The reaction N-H* + HfCp(NMe2)3 → N-Hf(C5H5)(NMe2)2* + HNMe2 (HfCp(NMe2)3 = (cyclopentadienyl)tris(dimethylamido)hafnium) at a full inhibitor layer of butylamine (bound by BuNH2 → C4H11N*; 1.7 per nm²) on a-Si$_3$N$_4$ surface bearing 4.3 NH$_2$ groups and 4.3 NH groups per nm² (1.16 nm² supercell, gas pressure 10 Pa) was studied in transition-state theory on rev-vdW-DF2//r²SCAN+rVV10 (remark: not checked against measurements; a spectator ligand has slipped on or left its metal; an unconfirmed saddle; its edge-sharing tetrahedra may be unusually reactive; one patch of a glass that a learned potential made; the separated products may be too high; the slab has a lower form; with estimated vibrations), where its log10 of the net rate per site in s⁻¹, ignoring competing reactions (150 °C) equals -8.2, its log10 of the net rate per site in s⁻¹, ignoring competing reactions (250 °C) equals -7.6 and its log10 of the net rate per site in s⁻¹, ignoring competing reactions (350 °C) equals -7.1. Within transition-state theory on r²SCAN+rVV10, the reaction Ru(tmm)(CO)3 → Ru(tmm)(CO)2* + CO (Ru(tmm)(CO)3 = tricarbonyl(trimethylenemethane)ruthenium) at a full inhibitor layer of acetylacetone (enol) (bound by Hacac + OH* → C5H7O2* + H2O; 3.6 per nm²) on amorphous Al2O3 with 7.2 OH per nm² (1.11 nm² cell, gas at 10 Pa) (remark: not checked against measurements; a higher saddle may lie on the way; a surface atom is drawn up, over an unknown barrier; an unconfirmed saddle; one patch of a glass that a learned potential made; the slab has a lower form; with estimated vibrations) is found to have a log10 of the net rate per site in s⁻¹, ignoring competing reactions (150 °C) of -27.3, a log10 of the net rate per site in s⁻¹, ignoring competing reactions (250 °C) of -22.1 and a log10 of the net rate per site in s⁻¹, ignoring competing reactions (350 °C) of -18.6.